Calculations on K dissolved interstitially in a-SiCN:H with 21% H (q = 0, mean over supercells) with r2SCAN meta-GGA (remark: the glass is a bond-switching model; charge or spin leaves the guest in some cells; the guest binds to a flaw of the glass in some cells) yield a Q_Bader(K) at the initial minimum of the migration path of 0.84 e, a M_tot at the migration IS of 1 μ_B, a dNN(K) in the initial state of migration of 2.61 Å and a distortion energy of the amorphous matrix in the initial state of migration of 0.67 eV. With r2SCAN-D4//ωB97X-D3(BJ), we obtain for dissociative electron capture by gaseous SbCl₃(NH₃) to form atomic chlorine and SbCl₂(NH₃)⁻ (a loose cluster of fragments) (remark: not checked against measurements; a ground state's spin is unsure) an Eth (thermochemical, 0 K) of 1.80 eV. With rev-vdW-DF2, we obtain for a parallel bilayer of PtS2 on GaS in AbbA AbC stacking (registry given bottom first, anions in caps, strained to a shared lattice constant a) (remark: not checked against measurements; sensitive to the choice of valence shells) a ΔE relative to the AbbA BcA configuration of 79.74 meV per unit cell and an interlayer separation measured between the facing planes of atoms of 3.684 Å. Calculations on copper at the coincidence-lattice interface of molybdenum (110) with the oxygen-terminated (0001) face of α-quartz SiO₂ (on the highest-compression Mo site, 1 solute per 1.19 nm², 17:6 surface-cell ratio, 4.7° in-plane rotation, SiO₂ under -0.9% and -4.3% strain) with r2SCAN meta-GGA (remark: not checked against measurements; an idealized interface, with no sites tried inside the SiO2; the partner has distorted) yield an energy of the segregated solute minus that of the solute on a substitutional site in bulk Mo of -0.61 eV. Calculations on the aqueous cleavage of the Ge-H bond of GeH(GeH3)2-H (a cluster model of germanium) by two HF (3 further explicit waters, etchant at 1 mol/L, its parts already together, direct path with no adduct) with LC-ωPBE-D3(BJ)/SMD//B3LYP-D4 (remark: this method missed its lab check) yield a ΔG(separated reactants → reactant complex) at 25 °C of 28.6 kJ/mol, a free energy change at 25 °C from the separate reactants to the transition state for Ge-F bond making, Ge-H bond breaking and 4 H transfers of 143.2 kJ/mol and a Gibbs free energy change from the separated reactants to the product complex at 25 °C of 27.9 kJ/mol. With r2SCAN meta-GGA, we obtain for a Ga atom (bonded to 4 O; 2.84 Å from the defect) at interstitial H (charge -1; as H on metal; nearest metals In at 1.7 Å, Ga at 2.8 Å, Ga at 3.5 Å and Zn at 3.7 Å) in reduced-density amorphous InGaZnO₄ (ρ = 4.75 g cm⁻³) (remark: such values missed their lab check; a learned potential made the glass; usually not the lowest form at this charge; the sign means little, as η is near 1) a gallium-71 quadrupolar coupling C_Q of 22.4 MHz and an asymmetry ηQ of the quadrupole coupling tensor of 0.91. Calculations on a single Br-for-Ru substitution in the uppermost atomic plane of Ru(10-11) (Br moves off-site on relaxation) with BEEF-vdW on rescaled rev-vdW-DF2 geometries (remark: the same calculation in rev-vdW-DF2 missed its lab check on pure metals) yield a ΔE for host + HBr(g) → host with Br replacing one Ru + ½ H₂(g) + Ru(s) of -0.96 eV and a segregation energy ΔE_seg referenced to a like site 4.4 Å beneath the surface (negative values favour this site) of -5.29 eV. Calculations on Y,Ta co-doped antipolar orthorhombic Pbca ZrO₂ with 3.12% Y and 3.12% Ta on the cation sites (zero pressure, one Zr₃₀YTaO₆₄ SQS) with DFT-LDA (remark: not checked against measurements) yield a relative energy with respect to the ferroelectric Pca2_1 phase of -13.9 meV per formula unit. Calculations on a dangling bond on an N atom bonded to two Si, near the Si₂N₂O–Si(001) interface (4.7 Å from interface 2 on the amorphous Si₂N₂O side) with HSE06 hybrid DFT (remark: one site in one model; shallow levels aren't counted) yield a defect charge stable across the Si bandgap of -1 e. Calculations on an isolated pair of neutral Li and Ga atoms (lowest electronic state found, head-on collision, by centre-of-mass energy) with scalar-relativistic PBE0 (remark: not checked against measurements) yield a r_min(E = 1 eV) of 1.768 Å, a r_min(E = 3 eV) of 1.518 Å, a r_min(E = 10 eV) of 1.188 Å, a r_min(E = 30 eV) of 0.900 Å, a r_min(E = 100 eV) of 0.646 Å and a r_min(E = 300 eV) of 0.4411 Å. With r2SCAN+rVV10//rev-vdW-DF2, we obtain for W(C₂H₄)F₅* → WF₅* + C₂H₄* on W(110) (remark: the same calculation in rev-vdW-DF2 missed its lab check; a bond is so stretched that an adsorbate may be little more than its pieces; the saddle is mainly another motion than the bond's breaking) an activation energy (Ea) relative to the adsorbed reactant state of 0.21 eV. With PBEsol ΔSCF on r2SCAN+rVV10 geometries, we obtain for an O atom (in ClMoO2; bonded to Mo, and to Ir of the surface; one of 2 alike) of the adsorbed product of the step MoO2Cl2 → MoO2Cl* + Cl* on pristine Ir(111) (0.98 nm⁻² coverage) (remark: its lab check passed, but had no case like this; the product may have lower forms) an O 1s core-level binding energy relative to EF (calibrated against one experimental peak) of 530.30 eV.